SCAN run on In4GeSb2S [I-42m] (remark: doubtful: it includes the strain energy of another functional's geometry) finished: formation energy = -0.23 eV/atom
r²SCAN run on ScPd2Zn3 [P4mm] finished: formation energy = -0.53 eV/atom
OFR2 run on In2Al5N4As3 [Cm] finished: formation energy = -0.61 eV/atom
HSE06 run on ScAu4In [Cmmm] finished: formation energy = -0.54 eV/atom
SCAN+rVV10 run on Cs3Rb5Te4 [Pm] finished: formation energy = -1.16 eV/atom
r²SCAN run on Zn7S6Te [Imm2] finished: formation energy = -0.91 eV/atom
optPBE-vdW run on Ge11C [P3m1] finished: formation energy = 0.25 eV/atom
r²SCAN run on CdHg3SeS2Te [Cm] finished: formation energy = -0.33 eV/atom
MACE-MPA-0 (machine-learned potential) run on Bi4O4TeS [Cmmm] finished: formation energy = -1.04 eV/atom
BEEF-vdW run on Ta3NbSe8 [R-3m] finished: formation energy = -0.76 eV/atom
HSE06 run on Pb2SnSiAs4 [I-4] finished: formation energy = 0.05 eV/atom
GAM run on GaAl4N5 [R3m] finished: formation energy = -0.52 eV/atom
PET-MAD-S 1.6 (machine-learned potential) run on Mg2PtSn [P4/mmm] finished: formation energy = -0.54 eV/atom
HSE06 run on TiRhAl [P63/mmc] finished: formation energy = -0.91 eV/atom
r²SCAN+D3(BJ) run on ScTaB2 [Amm2] finished: formation energy = -0.70 eV/atom
MACE-MPA-0 (machine-learned potential) run on Lu6TaO12 [R-3] finished: formation energy = -3.64 eV/atom
PET-OMat-S (machine-learned potential) run on Ti2Ir3Al [P4/mmm] finished: formation energy = -0.92 eV/atom
r²SCAN run on Sr2Ca4TeSe5 [C2] finished: formation energy = -2.25 eV/atom
r²SCAN run on Hg5STe4 [Imm2] finished: formation energy = -0.19 eV/atom
BLYP run on SrAlPdGe2 [I-4m2] finished: formation energy = -0.56 eV/atom
vdW-DF2 run on Ge2BiGaTe5 [Cm] finished: formation energy = -0.12 eV/atom
r²SCAN run on Li2ScGaSe4 [I-4] finished: formation energy = -1.34 eV/atom
HSE06 run on CaAgAl6 [P4/mmm] (remark: doubtful: it includes the strain energy of another functional's geometry) finished: formation energy = -0.14 eV/atom
GGA-PBEsol run on SnGe2SiS8 [P-4] finished: formation energy = -0.42 eV/atom